Calculated properties

orthorhombic Ba₂HfOS₃ (space group Immm, orthorhombic), +1% (001) biaxial strain, out-of-plane dimension fixed
functional: evGW0@r2SCAN
theoretical band gap: 3.27 eV

monoclinic Cu₄CoSn₂S₇ (space group C2, monoclinic)
functional: rSCAN
remark: not the ground state
net spin moment: 0.21 μB per atom

B2 MnPd
functional: GGA-PBEsol
remark: not the ground state
a: 3.069 Å
calculated density: 9.269 g/cm³
average nearest-neighbour interatomic distance: 2.658 Å
shortest Mn–X distance (X in the first shell): 2.658 Å
longest center-to-vertex distance in the Mn coordination polyhedron: 2.658 Å
lab value: a = 3.16 Å (β, CsCl type, approximate)

tetragonal Pt₄PdNi₅ (space group P4/mmm, tetragonal)
functional: GGA-PBEsol
remark: without LO-TO splitting
ω_max(Γ): 252 cm^-1